| Formula | Space group | Theory | Work function Φ [eV] |
|---|---|---|---|
| EuOsSi2 (001) | No. 11 | r2SCAN meta-GGA | 4.19 |
| NdAu2Al2 (112) | No. 129 | r2SCAN meta-GGA | 3.99 |